compound	symmetry	method	mean distance from the Ti site to its 8 nearest neighbours [Å]
TaW2Ti	Pm, no. 6	DFT-r2SCAN	2.783